Calculated properties

* α-cristobalite SiO2(101) with 4.9 single silanols per nm², O atom (in C6H20Hf2N3O3; bonded to H and 2 Hf) of the adsorbed product of the step Hf-O-H* + Hf(NMe2)4 → Hf-O-Hf(NMe2)3* + HNMe2 (earlier: HfCl4 binds at O-H and loses Cl as HCl, then H2O replaces the grafted group's Cl with OH, releasing HCl (three times)), coverage 0.61 per nm²: PBEsol ΔSCF on r2SCAN+rVV10 geometries (remark: its lab check passed, but had no case like this; the product may have lower forms) O 1s XPS peak position on a binding-energy scale zeroed at the adsorbate-free surface's vacuum level and calibrated with one measured line 537.74 eV, XPS chemical shift of O 1s from the substrate component -0.20 eV
* a-HfO2 with OH coverage of 6.7 nm⁻², surface O atom (bonded to S of the adsorbate; accepting an H bond from O; 0.9 Å above the adsorbate-free surface's top heavy atom) beside reacted SOCl2 (split into ClO2S (with O from the slab, on Hf) and Cl (on Hf)), coverage 0.84 per nm²: PBEsol ΔSCF on r2SCAN+rVV10 geometries (remark: its lab check passed, but had no case like this; one small patch, and a learned potential made the glass; other products may be lower) O 1s XPS peak position on a binding-energy scale zeroed at the adsorbate-free surface's vacuum level and calibrated with one measured line 536.37 eV, XPS chemical shift of O 1s from the substrate component 1.86 eV